Computed values

We ran r2SCAN on SbS (P-3m1) (temperature: 300, doping: 20) and found that its complexity factor with 10²⁰ electrons per cm³ at 300 K is 1.5, its complexity factor with 10²⁰ holes per cm³ at 300 K is 2.4 and its two-signed Seebeck coefficient at 300 K is 0.0 μV/K.